Computed values

Compound & Space group & System & Theory & Remark & ⁶⁹Ga isotropic hyperfine coupling [MHz] & Anisotropic part (A∥ − a$_{iso}$)/2 of the ⁶⁹Ga hyperfine interaction [MHz] \\
\hline
β-Ga2O3 & C2/m & Be on Ga's site next to In on Ga's site, charge 0, spin 1/2, on the Ga site with 4 O at a mean 1.84 Å and the Ga site with 6 O at a mean 2.00 Å, about C1 symmetry, nucleus: Ga with 4 O at 1.83 to 1.87 Å, 3.15 Å from the atom with the most spin & r²SCAN on HSE06 geometries & the isotropic part lacks core polarization; in a test radical the isotropic part was over 25% off the all-electron value & -14.5 & 0.49 \\